First-principles data

1. NaN3 (sodium azide) in R-3m, rhombohedral, (11-20) surface, 10.9 Å thick film: LDA theoretical E_gap 4.00 eV
2. WCrFeAl in F-43m, cubic, Ga substitutional on Al (Ga_Al), 1-in-8 replacement: PBEsol+DMFT long-time d-shell moment in the paramagnet (maximum over sites) 0.648 Bohr magnetons, largest instantaneous d-shell magnetic moment 1.956 Bohr magnetons
3. MgZr2Pt in P4mm, tetragonal, neutral Pt antisite on the Mg site (Pt_Mg), 32 atoms per supercell, pure elements as reference: HSE06 (remark: doubtful: it includes the strain energy of another functional's geometry) E_f -1.48 eV
4. Ca5Cu2In in Fmmm, orthorhombic: r2SCAN+SOC density of states N(E) averaged over approximately E_F ± 0.4 eV 0.618 states/eV per atom
5. Mo4SSe4Te3 in Cm, monoclinic, neutral Se-site vacancy (V_Se) (site 2 of 4), 24 atoms per supercell, pure elements as reference: rVV10 E_f 3.11 eV
6. Cs2PbSn2Te4 in C2/m, monoclinic, (010) surface, 6.6 Å thick film: PBEsol E_surf 0.32 J/m^2
7. IrAu2Zn5 in C2/m, monoclinic: r2SCAN lattice parameter along the a axis 5.682 Å, b lattice parameter 5.682 Å, lattice parameter c 7.796 Å
8. Ba2AgGa4Ge3 in P-4m2, neutral Ga vacancy (site 1 of 3), 30-atom cell, from the pure elements: r2SCAN E_f -0.02 eV
9. Ge2Te3 in R-3m, rhombohedral, 2D form, layer number N = 1: TM vacuum work function 4.85 eV
10. ScHfTaO6 in P42nm, tetragonal, (100) surface, 9.6 Å thick film: MS0 E_vac − E_VBM 7.95 eV
11. BaPdO3 in P63mc, hexagonal, (11-20) surface, 8.5 Å thick film: vdW-DF-cx E_vac − E_VBM 4.59 eV
12. CaMnFeGe2 in I-4m2, tetragonal, (100) surface, 5.8 Å thick film: r2SCAN magnetization M 0.98 μB per atom
13. La2GeS5 in Pbam, orthorhombic, neutral S self-interstitial (S_i), 32 atoms per supercell, pure elements as reference: r2SCAN E_f 1.32 eV
14. PdAgSn4 in P4/mmm, (101) surface, 11.4 Å film: HISS theoretical E_gap 0.00 eV
15. SnSiGe2 in Pmc21, orthorhombic, (010) surface, 7.1-Å-thick slab passivated with hydrogen: LAK (remark: doubtful: it includes the strain energy of another functional's geometry) surface energy referenced to the bulk and molecular H2 0.307 J/m^2
16. RuWO5 in Pmma, orthorhombic, (100) surface, 9.6 Å thick film: mBEEF vacuum work function 4.79 eV
17. GeP (germanium phosphide) in R-3m, rhombohedral, 2D form, 2 monolayers: rVV10 E_vac − E_VBM 5.31 eV
18. Ba3HfSn2O9 in P-3m1: PBEsol polycrystalline shear modulus in the Voigt-Reuss-Hill approximation 98.09 GPa, VRH Young's modulus 243.9 GPa, C11 287.2 GPa, C12 92.03 GPa
19. Ca4PbGeO8 in Cmmm, orthorhombic: HSE06 volume per atom 13.2 Å³/atom
20. Ga7P2As5 in Cm, neutral Ga vacancy (site 5 of 7), 28-atom cell, from the pure elements: LDA (remark: doubtful: it includes the strain energy of another functional's geometry) E_f 3.35 eV
21. A15 chromium, substitutional Al dopant (Al_Cr) (12-fold site), 1-in-32 replacement: PET-OMAD-S (machine-learned potential) substitutional energy -0.31 eV
22. Nb4AuZnC2 in P-6m2, hexagonal, neutral Nb antisite on the Au site (Nb_Au), 32 atoms per supercell, pure elements as reference: PET-OMAD-S (machine-learned potential) E_f 0.56 eV
23. Sc3GeTe2 in C2/c, monoclinic: HSE06 theoretical E_gap 0.00 eV
24. BiSb5Se9 in Cm, monoclinic: HSE12 (remark: doubtful: it includes the strain energy of another functional's geometry) ΔH_mix relative to Bi2Se3 (R-3m) and Sb2Se3 (R-3m) -1.973 meV per atom